DFT results

[MACE-MPA-0 (machine-learned potential)] intermetallic Hf3Mo2Pd (Cmmm), neutral hafnium vacancy (V_Hf) (14-fold site), 24-atom cell, from the pure elements: formation energy = 3.95 eV